{"formula": "Sc5Ge4", "sg": "Cmce, orthorhombic", "xc": "r2SCAN", "shear modulus [GPa]": 41, "elastic modulus (E) [GPa]": 107}